First-principles data

With r2SCAN+rVV10, we obtain for polar orthorhombic ZrO2 (space group 29) with cation-site Mg at 3.12% and compensating O vacancies on 1.56% of the O sublattice (film orientation (001), +3% biaxial strain, Zr31MgO63 simulation cell, one quasi-random structure) a mean qB(Mg) of 1.76 e, a mean qB(Zr) of 2.69 e and a mean qB(O) of -1.35 e.

Calculations on polar orthorhombic Hf0.5Zr0.5O2 (space group 29) with cation-site Mg at 3.12% and compensating O vacancies on 1.56% of the O sublattice (coherent with the (111) plane of the polar phase at -2% biaxial strain, in its own most stable orientation, one SQS supercell (Zr16Hf15MgO63)) with r2SCAN+rVV10 yield a mean qB(Mg) of 1.77 e, a mean qB(Hf) of 2.72 e, a mean qB(Zr) of 2.69 e and a mean qB(O) of -1.36 e.

With r2SCAN+rVV10, we obtain for polar orthorhombic (Pca21) HfO2 with Mg on 6.25% of the cation sites and compensating vacancies on 3.12% of the O sites ((001) film at +2% biaxial strain, one quasi-random Hf30Mg2O62 cell) a mean qB(Mg) of 1.77 e, a mean qB(Hf) of 2.73 e and a mean qB(O) of -1.38 e.

Calculations on Mg-doped, O-deficient tetragonal Hf0.5Zr0.5O2 (P42/nmc) with Mg on 6.25% of cation sites and compensating vacancies on 3.12% of O sites (coherent with the (001) plane of the polar phase at 0% biaxial strain, in its own most stable orientation, one SQS supercell (Hf15Zr15Mg2O62)) with r2SCAN+rVV10 (remark: the tetragonal cell is distorted, and is tetragonal only on average) yield a mean qB(Mg) of 1.77 e, a mean qB(Hf) of 2.72 e, a mean qB(Zr) of 2.69 e and a mean qB(O) of -1.37 e.